Calculated properties

compound & symmetry & case & observed & method & remark & calculated band gap [eV] \\
\hline
Cs4Cd2SnSi & Amm2 & on the lattice of Cs4Zn2SnSi & - & r2SCAN & - & 0.53 \\
monoclinic InAl3Ga2N6 & #8 & +3% biaxial strain in the (001) plane & - & r2SCAN+D3(BJ) & - & 2.52 \\
hexagonal SrHfCu4Al2 & #187 & on the lattice of CaHfCu4Al2 & - & PBEsol & - & 0.00 \\
BaHfF6 & R-3m & - & - & DD-r2SCANH & - & 12.39 \\
monoclinic Mg2HgZnTe3Se & #6 & - & - & RS-DDH & - & 1.75 \\
monoclinic In2SbGaAlAs5 & #8 & +3% uniaxial strain along [001] & - & BEEF-vdW & - & 0.24 \\
monoclinic HgPbSe2 & #8 & at 4 GPa & - & PBEsol & doubtful: two programs disagree under PBEsol & 0.60 \\
3C-SiC & F-43m & +1.5% shear strain between [110] and [001] & unstrained SiC (cubic, F-43m): band gap = 2.39 eV (300 K) & DD-RSH-CAM & - & 2.37 \\
Pb3S2BrCl & Cm & - & - & DD-r2SCANH & - & 2.51 \\
hexagonal KLiTe & #187 & - & - & HSE06 & - & 2.94 \\
hexagonal SrPtO3 & #182 & - & - & HSE06 & - & 3.72 \\
orthorhombic FeSbO4 & #65 & - & - & LDA+U & - & 0.92 \\
wurtz-kesterite Ag2ZnSiS4 & - & -2% uniaxial strain along [001] & unstrained Ag2ZnSiS4 (Pc): optical gap = 3.28 eV & HSE06 & - & 2.94 \\
cubic Rh3In & #221 & on the lattice of Pt3In & - & WC & - & 0.00 \\
In2Al2SbAs3 & P-4m2 & +1.5% uniaxial strain along [001] & - & r2SCAN & - & 0.69 \\
orthorhombic In3GaN3Sb & #25 & - & - & PBEsol & - & 0.00 \\
tetragonal Ta2W2Ag & #139 & on the lattice of Ta2W2Ru & - & HSE06 & - & 0.00 \\
Li2GeSe2Te & Imm2 & +3% biaxial strain in the (001) plane, other dimensions held & - & AM05 & - & 0.93 \\
tetragonal Sc3Co2Ga & #123 & -3.6% uniaxial strain along [001], other dimensions held & - & r2SCAN & - & 0.00 \\
orthorhombic Zr2Co2Ni & #71 & - & - & HSE06 & doubtful: it relaxed to a cell whose proportions differ from the given one's by over 8% & 0.00 \\
cubic SrCd3O4 & #221 & on the lattice of SrCa3O4 & - & OFR2 & - & 0.00 \\
tetragonal Rb2TeO2F4 & #87 & - & - & HSE12 & - & 5.85 \\
rock-salt CaO & Fm-3m & - & band gap = 6.9 eV (direct, from optical data) & optB86b-vdW & - & 3.63 \\
Sc4B2SbTe & P-6m2 & on the lattice of Sc4C2SbTe & - & vdW-DF2 & - & 0.00 \\
BaAgGaSn2 & I4mm & - & - & HSE06 & - & 0.00 \\
monoclinic LiBeN & #14 & - & - & DD-RSH-CAM & - & 4.81 \\
Nb3IrNi2 & P4/mmm & - & - & HISS & - & 0.00 \\
monoclinic Ca2N2H & #15 & on the lattice of Ba2N2H & - & MVS & - & 0.00 \\
tetragonal RbSrAs & #129 & - & - & HSE06 & - & 1.46 \\
C2HgN2S2 & P21/c & on the lattice of C2HgN2Se2 & - & HSE06+D3 & - & 3.87 \\
monoclinic Sc3AsS2 & #12 & - & - & BEEF-vdW & - & 0.00 \\
orthorhombic HfNi2Ga & #71 & - & - & HSE06 & - & 0.00 \\